First-principles data

alpha-quartz SiO2 (P3221), B on Si's site next to a vacancy of O, charge +1, C1 symmetry, atom: the defect's B, with 3 O as neighbours | r2SCAN | highest local vibrational mode (LVM) frequency with only this atom allowed to move: 1139 cm^-1 | Einstein wavenumber along the intermediate principal axis (all other atoms fixed): 1108 cm^-1 | Einstein wavenumber along the softest principal axis (all other atoms fixed): 618 cm^-1
β-Si3N4 (P63/m), C on Si's site next to Ge on Si's site, charge 0, Cs symmetry, atom: the defect's C, with 4 N as neighbours | r2SCAN | highest local vibrational mode (LVM) frequency with only this atom allowed to move: 791 cm^-1 | Einstein wavenumber along the intermediate principal axis (all other atoms fixed): 783 cm^-1 | Einstein wavenumber along the softest principal axis (all other atoms fixed): 735 cm^-1
4H-carborundum, interstitial F paired with vanadium on the Si site, 4H polytype, charge +2, Cs symmetry, atom: the defect's F, with 1 C and 1 V as neighbours | RPBE at r2SCAN's lattice | highest local vibrational mode (LVM) frequency with only this atom allowed to move: 728 cm^-1
m-hafnium dioxide, O-H pair (O_{i}–H_{i}), charge +1, at a 3-fold site of O, C1 symmetry, atom: the defect's H, with 1 O and 1 Hf as neighbours | r2SCAN | highest local vibrational mode (LVM) frequency with only this atom allowed to move: 3428 cm^-1 | Einstein wavenumber along the intermediate principal axis (all other atoms fixed): 874 cm^-1 | Einstein wavenumber along the softest principal axis (all other atoms fixed): 801 cm^-1
diamond cubic Si (Fd-3m), interstitial C next to interstitial H, charge -1, C1 symmetry, atom: the defect's C, with 1 H and 3 Si as neighbours | r2SCAN | highest local vibrational mode (LVM) frequency with only this atom allowed to move: 889 cm^-1 | Einstein wavenumber along the intermediate principal axis (all other atoms fixed): 790 cm^-1 | Einstein wavenumber along the softest principal axis (all other atoms fixed): 638 cm^-1